First-principles data

tetragonal B2C2Pr (space group P4/mbm, No. 127)
functional: r2SCAN meta-GGA
highest phonon energy: 160 meV

ilmenite-type O3TiZn, n-type carriers
functional: PBEsol on HSE06 bands
remark: At their thermal speed the carriers would travel less than 0.5 nm between collisions, so transport in bands, which the calculation assumes, doesn't hold
highest phonon energy: 98 meV

hexagonal AsGeLa2Ni2 (space group P-6m2, No. 187)
functional: r2SCAN meta-GGA
highest phonon energy: 30 meV

tetragonal BiMgZr (space group P4/nmm, No. 129)
functional: PBEsol+SOC
highest phonon energy: 30 meV